r2SCAN+rVV10//rev-vdW-DF2 run on Ti(N(CH3)2)4* → Ti(N(CH3)2)3* + N(CH3)2* on Si-terminated C54-TiSi2(111) with 5.5 I nm⁻² preadsorbed, cell cross-section 1.82 nm^2 (remark: the same calculation in rev-vdW-DF2 missed its lab check on clean surfaces' barriers; the barrier may be too high, as the path starts above the reactants' lowest state; the layer rearranges into a higher form than its reference, and a lower one may exist; any barrier to entering the layer is left out) finished: energy of the activated complex relative to the reactant in the gas phase = -0.58 eV
DFT-r2SCAN run on WC (P-6m2), Hf on W's site (remark: not checked against measurements; may not be converged with the cell's size) finished: solution energy of Hf relative to bulk Hf and bulk W = 0.74 eV
transition-state theory on rev-vdW-DF2 with r2SCAN+rVV10's prefactor run on a single Pd adatom on bare anatase TiO2(101) (remark: the same calculation in r2SCAN+rVV10 missed its lab check on barriers) finished: site-to-site jump frequency per path along the second-easiest direction at 25 °C = 270000 s⁻¹, site-to-site jump frequency per path along the second-easiest direction at 100 °C = 9e+06 s⁻¹, site-to-site jump frequency per path along the second-easiest direction at 250 °C = 4.8e+08 s⁻¹, site-to-site jump frequency per path along the second-easiest direction at 400 °C = 4.3e+09 s⁻¹
HISS run on V_OH defect (one H inside an O vacancy) in a-In-Ga-Sn-O with In:Ga:Sn = 1:1:1, site-averaged, Fermi level at the conduction band minimum (n-type limit), ½O2 and ½H2 references (remark: a learned potential made the glass; not checked against measurements) finished: formation energy in charge state +1 = 4.00 eV
DFT-r2SCAN run on cubic scandium(III) oxide (#206), pair made of a fluorine atom occupying an oxygen lattice site and a fluorine atom occupying an oxygen lattice site, q = -2 (remark: such values missed their lab check) finished: initial-state O 1s core-level binding energy shift relative to the pristine crystal for an atom 4.2 Å from the defect center = -0.46 eV
DFT-r2SCAN run on amorphous In-Zn oxide (In:Zn = 1:3), In atom (with a share of the trapped electrons; neighbours O at 2.09, 2.17 and 2.23 Å; nearest metal Zn at 2.62 Å; 2.74 Å from the defect) at interstitial H (charge -1; as a hydroxyl; nearest metals Zn at 2.3 Å, Zn at 2.5 Å, Zn at 2.7 Å, In at 2.7 Å and In at 2.7 Å) (remark: not checked against measurements; a learned potential made the glass; it may ionize in a larger cell; metals trap two of the electrons, and in HSE06 such forms are almost never as stable as charge +1; without the cell's charged background, about 0.2 eV higher per unit of positive charge; with the core hole its sign may differ) finished: In 1s binding energy shift in the initial-state approximation, relative to the In mean in the pristine film = 0.12 eV, initial-state contribution to the In 1s binding energy shift, referenced to the same atom with no defect present = -0.35 eV
DFT-r2SCAN run on interstitial Rh in amorphous CaMgSi2O6, charge state q = -1, lowest-energy site per supercell, averaged over supercells (remark: this method missed its lab check; a learned potential made the glass) finished: distance from Rh to its nearest neighbor = 2.02 Å
DFT-r2SCAN run on amorphous gallium zinc oxide with an atomic Ga:Zn ratio of 2:1, O atom (bonded to 1 Ga and 2 Zn; to 2 Ga and 2 Zn without the defect; 2.16 Å from the defect) at interstitial H (charge +1; as a hydroxyl; nearest metals Ga at 2.5 Å, Zn at 2.6 Å, Ga at 3.2 Å, Zn at 3.3 Å and Ga at 3.3 Å) (remark: such values missed their lab check; a learned potential made the glass; includes a lasting rearrangement of the glass; the sign means little, as η is near 1) finished: ¹⁷O NMR quadrupolar coupling parameter C_Q = 3.20 MHz, asymmetry parameter of the nuclear quadrupole interaction = 0.98
r2SCAN+rVV10 run on MFM capacitor of wurtzite-structure Al0.67Sc0.33N (0001) on Pt(111) and under Au(111), with the electrodes shorted, 8 cation planes thick, ordered alloy with zigzag chains of the rarer cation, fcc Pt and fcc Au strained to fit the film, abrupt single-domain model, polarized away from the top interface, planes counted from the interface that the polarization points away from (remark: not checked against measurements) finished: DOS at the Fermi level in cation layer 7 = 0.013 per eV per cation, DOS at the Fermi level in cation layer 8 = 0.022 per eV per cation
rev-vdW-DF2//r2SCAN+rVV10 run on α-cristobalite SiO2(101) with 4.9 NH2 per 100 Å², etch step (*O)SiF3 + Cl2(g) → *OCl + SiClF3(g) (Cl2 breaking the last Si-O back bond; once the site has reacted with 2 HF), supercell cross-section 1.63 nm² (remark: r2SCAN+rVV10 missed its lab check on barriers; a lower path may exist; the surface is metastable, as it has a lower form) finished: ΔE‡ relative to the adsorbed reactants = 3.03 eV, E(TS) − E(separated reactants) = 2.47 eV, reverse barrier from the adsorbed products = 1.31 eV
r2SCAN+rVV10//rev-vdW-DF2 run on the reaction Al(CH3)2Cl* → Al(CH3)Cl* + CH3* on Al/Ir-terminated IrAl(110) precovered with 7.8 CH3 per nm², 1.02 nm² cell (remark: the same calculation in rev-vdW-DF2 missed its lab check on clean surfaces' barriers; the barrier may be too high, as the path starts above the reactants' lowest state; a structure isn't fully relaxed; it binds differently on the clean surface; the clean surface's value is doubtful) finished: transition-state destabilisation relative to the clean surface, both energies referenced to the gas (positive = less stable) = 3.35 eV
HSE06 on r2SCAN geometries run on amorphous Ga2O3 (a-Ga2O3), O atom (bonded to 3 Ga at 1.86 to 2.02 Å) (the higher in coupling of 2 such), pristine, quenched model 6 (remark: such values missed their lab check; a learned potential made the glass) finished: ¹⁷O NMR quadrupolar coupling parameter C_Q = 6.13 MHz
DFT-HSE06 run on interstitial O near the interface of Al2O3 on GaN(0001), 2.2 Å into the GaN from interface 1, the Ga face, (0001), of GaN against Al2O3, bonded to 4 Ga at charge +2, bonded to 3 Ga at charge -2, Fermi level at the VBM of GaN, against O2 molecules (remark: one site in one model; includes a wider rearrangement of the stack; the defect moves or rebonds away from this site; its depth differs with its charge; not checked against measurements) finished: defect formation energy in charge state +1 = -0.57 eV
r2SCAN+rVV10 run on a-Si2N2O (1.7 NH2 nm⁻², 3.4 OH nm⁻², 3.4 NH nm⁻²), etch step (*NH)2(*O)SiF + HF(g) + NH3(g) → (*NH)2SiF2 + *OH + NH3(g) (HF breaking the Si-O back bond, with NH3 as the proton's relay), cleaving the 1.64 Å bond of the Si initially bound to F, O, N and N at 1.59, 1.64, 1.69 and 1.71 Å, respectively, 1.18 nm² slab cell (remark: a proton is already shared or passed in the adsorbed state; one patch of a glass that a learned potential made; one site of one small amorphous model; the surface is metastable, as it has a lower form) finished: ZPE correction to the activation energy from the adsorbed state = 0.12 eV, ZPE contribution to E_coads of both molecules before reaction = 0.13 eV
HSE06-D3(BJ)//r2SCAN+rVV10 run on bare Si(100), with buckled dimers (p(2×2)), reaction SiH3(NiPr2) → SiH3* + NiPr2* (dissociative adsorption), 1.18 nm² cell (remark: its k-points omit Γ, so the gap may be too wide) finished: calculated thin-slab E_g including surface states prior to reaction = 0.80 eV, pre-reaction HOMO level of the slab relative to E_vac = -5.50 eV, pre-reaction slab LUMO (vs. vacuum) = -4.70 eV, calculated band gap E_g of the thin slab with surface states at the transition-state geometry = 0.76 eV
r2SCAN+rVV10 run on perovskite SrTiO3 with 4 Nd for Sr and 4 Al for Ti in 8 formula units, one quasi-random cell, stress-free, space group Cc (remark: not checked against measurements) finished: ECN of Nd = 10.1, maximum deviation of neodymium from its ideal crystallographic position = 0.17 Å, mean Ti–X distance (X = bonded atom) = 1.940 Å, shortest Ti bond length = 1.910 Å, ECN of Ti = 6, maximum deviation of titanium from its ideal crystallographic position = 0.03 Å